1. hydroxyl-terminated monoclinic HfO2(-111) with 2.3 terminal and 2.3 bridged OH per nm², band of the symmetric Al-C stretch of CH2 bonded to Al and C (mixed with the Hf-O stretch of OH bonded to Al and Hf; one mode per cell) at the reacting site after the step O-H* + AlEt3 → O-AlEt2* + C2H6, slab model with a cell area of 1.3 nm²: r2SCAN+rVV10 (remark: such values missed their lab check in r2SCAN+rVV10; the product may have lower forms) ν̃_harm 541 1/cm
2. β-Si3N4(0001) covered with NH2 (6.0 nm⁻²) and NH (6.0 nm⁻²), band of the N-H stretch of weakly hydrogen-bonded NH bonded to two Si (mixed with the antisymmetric N-H stretch of weakly hydrogen-bonded NH2 bonded to Hf and Si; one mode per cell) at the reacting site after the step N-H* + Hf(NMe2)4 → N-Hf(NMe2)3* + HNMe2, slab model with a cell area of 1.5 nm²: rev-vdW-DF2 (remark: such values missed their lab check in r2SCAN+rVV10; the product may have lower forms) ν̃_harm 3410 1/cm
3. Q³ α-cristobalite SiO2(101) surface (4.9 SiOH nm⁻²), band of the Hf-O stretch of O bonded to Hf and Mg (one mode per cell) at the reacting site after the step Mg-O-H* + Hf(NMe2)4 → Mg-O-Hf(NMe2)3* + HNMe2 (earlier: MgCp2 binds at O-H and loses Cp as CpH, then H2O replaces the grafted group's Cp with OH, releasing CpH), slab model with a cell area of 1.6 nm²: rev-vdW-DF2 (remark: such values missed their lab check in r2SCAN+rVV10; the product may have lower forms) ν̃_harm 726 1/cm
4. otherwise hydrogen-saturated 2×1 silicon (001) surface, band of the umbrella of GeH3 bonded to Ge (one mode per cell) at the reacting site after the step Ge2H6(g) → Ge2H5* + H* (at the two atoms of one dimer (bare Si and bare Ge)), slab model with a cell area of 2.4 nm²: GGA-PBEsol (remark: the product may have lower forms) ν̃_harm 745 1/cm
5. ordered Hf0.5Zr0.5O2 in Pc, no. 7, W_Hf–H_i, polar orthorhombic phase, Hf and Zr in alternate (001) planes, charge +1, C1 symmetry, local vibrational mode: the 2nd highest of 3, a bend or wag of H across its bond to O: RPBE at r2SCAN's lattice ν_harm 983 1/cm
6. Ru(0001), with a quarter layer of O in hcp hollows (2×2), band of the C-H stretch of CH3 bonded to three Ru (the lower in wavenumber of 2 such; one mode per cell) at the reacting site after the step AlMe3 → AlMe2* + Me*, slab model with a cell area of 1.0 nm²: r2SCAN+rVV10 (remark: such values missed their lab check in r2SCAN+rVV10; the product may have lower forms) ν̃_harm 2571 1/cm, Morse estimate of the anharmonic vibrational wave number 2438 1/cm, harmonic vibrational frequency upon H-to-D isotopic substitution 1872 1/cm
7. clean Ir(111), band of the C-H stretch of CH bonded to two C and Ir (the higher in wavenumber of 2 such; 4 modes per cell) at the reacting site before the step C5H5* + H* → CpH (earlier: CpH dissociates at a bond to H), slab model with a cell area of 1.0 nm²: GGA-PBEsol (remark: such values missed their lab check in r2SCAN+rVV10) intensity-weighted band centre (harmonic) 3107 1/cm
8. wurtzite aluminum nitride, C_N–H_i, charge +4, C1 symmetry, local vibrational mode: the highest of 4, mainly a stretch of C-H: r²SCAN (remark: the structure may be metastable in r2SCAN) ν_harm 3180 1/cm, wavenumber ν̃ in the harmonic approximation for ²H on the defect's H site 2333 1/cm, harmonic LVM frequency (defect carbon as ¹³C instead of ¹²C) 3171 1/cm
9. hydroxylated α-Al2O3(0001) surface with 15.3 bridging OH groups per nm², band of the O-H stretch of hydrogen-bonded OH bonded to two Al and Ru (the lower in wavenumber of 2 such; one mode per cell) at the reacting site after the step O-H* + RuCp2 → O-Ru(C5H5)* + CpH, slab model with a cell area of 1.4 nm²: r2SCAN+rVV10 (remark: such values missed their lab check in r2SCAN+rVV10; the product may have lower forms) ν̃_harm 3511 1/cm, harmonic vibrational frequency upon H-to-D isotopic substitution 2556 1/cm
10. hexagonal gallium(III) nitride, Be_Ga–S_N, charge 0, Cs symmetry, local vibrational mode: the highest of 5, in a phonon gap: PBEsol at r2SCAN's lattice (remark: its lab check passed, but had no case like this) ν_harm 452 1/cm
11. 4H-silicon carbide, Si_C–Ti_Si, 4H polytype, charge +3, Cs symmetry, local vibrational mode: the 2nd highest of 6, mostly of atoms other than the defect's Si, in a phonon gap: RPBE at r2SCAN's lattice (remark: its lab check passed, but had no case like this; the ground state's spin is unsure) ν_harm 707 1/cm